PBE0-D3(BJ)//ωB97X-D3(BJ) predicts that the gas-phase dissociation LaMe → La + CH3 (remark: not checked against measurements; an atom's spin-orbit lowering may be too small) has a bond dissociation energy at 0 K of 2.62 eV.
CCSD(T)//ωB97X-D3(BJ) gives the gas-phase dissociation IrS → Ir + S (remark: not checked against measurements; some of this molecule's thresholds have a large triples correction; includes a large, rough spin-orbit shift) a bond dissociation energy at 0 K of 4.22 eV.
r2SCAN-D4//ωB97X-D3(BJ) gives the gas-phase dissociation RhMeCl2 → RhMeCl + Cl (remark: not checked against measurements; a ground state's spin is unsure) a bond dissociation energy at 0 K of 3.38 eV.
ωB97M-V//ωB97X-D3(BJ) gives the gas-phase dissociation SiPh(OMe)2 → Si(OMe)2 + Ph (remark: not checked against measurements) a bond dissociation energy at 0 K of 1.99 eV.
CCSD(T)//ωB97X-D3(BJ) gives MoOCl(NH₂) → MoO(NH₂) + Cl (gas phase) (remark: not checked against measurements; some of this molecule's thresholds have a large triples correction; a ground state's spin is unsure) a bond dissociation energy at 0 K of 4.38 eV.
PBE0-D3(BJ)//ωB97X-D3(BJ) gives the gas-phase dissociation IrCp(C2H4) → IrCp + C2H4 (remark: not checked against measurements) a bond dissociation energy at 0 K of 3.02 eV.
PBE0-D3(BJ)//ωB97X-D3(BJ) gives TiF(OH)₂ → Ti(OH)₂ + F (gas phase) (remark: not checked against measurements) a bond dissociation energy at 0 K of 6.23 eV.
ωB97M-V//ωB97X-D3(BJ) predicts that the gas-phase dissociation CF3SO3H → CF2SO2OH + F (parent molecule: trifluoromethanesulfonic acid) (remark: not checked against measurements) has a bond dissociation energy at 0 K of 5.25 eV.
CCSD(T)//ωB97X-D3(BJ) gives ReCl₃ → ReCl₂ + Cl (gas phase) (remark: not checked against measurements) a bond dissociation energy at 0 K of 3.14 eV.
ωB97M-V//ωB97X-D3(BJ) predicts that the gas-phase dissociation Zr(OtBu) → Zr + OtBu (remark: not checked against measurements; an atom's spin-orbit lowering may be too small) has a bond dissociation energy at 0 K of 4.88 eV.
B2GP-PLYP-D3(BJ)//ωB97X-D3(BJ) predicts that the gas-phase dissociation Si(iPr)3 → Si(iPr)2 + iPr (remark: not checked against measurements) has a bond dissociation energy at 0 K of 2.38 eV.
PBE0-D3(BJ)//ωB97X-D3(BJ) predicts that the gas-phase dissociation MeNHNH2 → NH2NHCH2 + H (parent molecule: methylhydrazine) (remark: not checked against measurements) has a bond dissociation energy at 0 K of 3.75 eV.
B2GP-PLYP-D3(BJ)//ωB97X-D3(BJ) gives GeBr₄ → GeBr₃ + Br (gas phase) (remark: not checked against measurements) a bond dissociation energy at 0 K of 3.07 eV.
B2GP-PLYP-D3(BJ)//ωB97X-D3(BJ) predicts that the gas-phase dissociation AlMe2(OtBu) → AlMe2 + OtBu (remark: not checked against measurements) has a bond dissociation energy at 0 K of 5.13 eV.
r2SCAN-D4//ωB97X-D3(BJ) gives the gas-phase dissociation Si(OMe)3(OtBu) → Si(OMe)3 + OtBu (remark: not checked against measurements) a bond dissociation energy at 0 K of 5.07 eV.
r2SCAN-D4//ωB97X-D3(BJ) gives the gas-phase dissociation nPrNH2 → NH2CH2CH2 + CH3 (parent molecule: propylamine) (remark: not checked against measurements) a bond dissociation energy at 0 K of 3.41 eV.
ωB97M-V//ωB97X-D3(BJ) gives the gas-phase dissociation GaMe(NEt2) → GaMe + NEt2 (remark: not checked against measurements) a bond dissociation energy at 0 K of 1.42 eV.
PBE0-D3(BJ)//ωB97X-D3(BJ) gives MoOBr₂ → MoBr₂ + O (gas phase) (remark: not checked against measurements) a bond dissociation energy at 0 K of 6.42 eV.
B2GP-PLYP-D3(BJ)//ωB97X-D3(BJ) gives the gas-phase dissociation YH(OEt)2 → YH(OEt) + OEt (remark: not checked against measurements; a structure keeps a stray imaginary mode) a bond dissociation energy at 0 K of 4.93 eV.
ωB97M-V//ωB97X-D3(BJ) gives the gas-phase dissociation GeMe3(OSiMe3) → GeMe3 + OSiMe3 (remark: not checked against measurements) a bond dissociation energy at 0 K of 4.78 eV.
r2SCAN-D4//ωB97X-D3(BJ) predicts that FeO(OH)₂(g) dissociating to FeO(OH)(g) and OH(g) (remark: not checked against measurements; the double hybrid and the other functionals disagree; a ground state's spin is unsure) has a bond dissociation energy at 0 K of 3.41 eV.
PBE0-D3(BJ)//ωB97X-D3(BJ) predicts that the gas-phase dissociation GeBr2I2 → GeBr2I + I (remark: not checked against measurements) has a bond dissociation energy at 0 K of 2.36 eV.
ωB97M-V//ωB97X-D3(BJ) predicts that the loss of one Ni atom from Ni(NH₂) to give NH₂ in the gas phase (remark: not checked against measurements; the double hybrid and the other functionals disagree) has a bond dissociation energy at 0 K of 2.84 eV.
ωB97M-V//ωB97X-D3(BJ) gives C₂H₅ → CH₃CH + H (gas phase) (parent molecule: ethyl radical) (remark: not checked against measurements; a ground state's spin is unsure) a bond dissociation energy at 0 K of 4.59 eV.
r2SCAN-D4//ωB97X-D3(BJ) gives the gas-phase dissociation GaCl(OiPr) → Ga(OiPr) + Cl (remark: not checked against measurements) a bond dissociation energy at 0 K of 2.39 eV.
ωB97M-V//ωB97X-D3(BJ) gives the gas-phase dissociation PdH → Pd + H (remark: not checked against measurements) a bond dissociation energy at 0 K of 2.14 eV.
B2GP-PLYP-D3(BJ)//ωB97X-D3(BJ) gives TeH(SH) → Te(SH) + H (gas phase) (remark: not checked against measurements) a bond dissociation energy at 0 K of 2.47 eV.
PBE0-D3(BJ)//ωB97X-D3(BJ) gives the gas-phase dissociation ReO3Me → ReO2Me + O (remark: not checked against measurements) a bond dissociation energy at 0 K of 6.54 eV.
ωB97M-V//ωB97X-D3(BJ) gives the gas-phase dissociation SiMeEt → SiMe + C2H5 (remark: not checked against measurements) a bond dissociation energy at 0 K of 3.04 eV.
B2GP-PLYP-D3(BJ)//ωB97X-D3(BJ) predicts that the gas-phase dissociation TiCl4(SMe2) → TiCl4 + Me2S (remark: not checked against measurements) has a bond dissociation energy at 0 K of 0.60 eV.
ωB97M-V//ωB97X-D3(BJ) gives C₂F₅(g) dissociating to CF₃(g) and CF₂(g) (parent molecule: pentafluoroethyl radical) (remark: not checked against measurements) a bond dissociation energy at 0 K of 2.38 eV.
CCSD(T)//ωB97X-D3(BJ) gives the gas-phase diatomic TaF dissociating to Ta + F (remark: not checked against measurements; includes a large, rough spin-orbit shift; spin-contaminated; an atom's spin-orbit lowering may be too small) a bond dissociation energy at 0 K of 6.00 eV.